compound, symmetry, theory, energy of formation [eV/atom], measured
Ba2CuO3, No. 71, r2SCAN+rVV10, -2.25, -
ScGeSe, No. 129, r2SCAN+rVV10, -1.21, -
ordered Ta1.5Nb1.5Pb, No. 99, r²SCAN, 0.11, -
Ag5CuV2O8, No. 1, r²SCAN, -1.29, -
AuI (gold monoiodide), No. 63, rev-vdW-DF2, 0.15, "AuI (P42/ncm): formation enthalpy 0.2 kcal/mol, or 0.0043 eV/atom (298 K)"
CuIn5Se4S4, No. 216, r2SCAN+rVV10, -0.67, -
Cu2HgSnSe3S, No. 8, r2SCAN+rVV10, -0.34, -
Mo2CoAs3, No. 194, r²SCAN, -0.26, -